PBE0 run on BeZn₃S₄ (R3m, No. 160), +0.8% [1-100] uniaxial strain finished: theoretical minimum direct energy gap = 4.478 eV
HSE06 run on scheelite-type ZrGeO₄, -1.6% isotropic strain within the (100) plane finished: theoretical minimum direct energy gap = 5.989 eV, E_strain = 6.774 meV/atom, avg. in-plane stress (+ = tension) = -6.681 GPa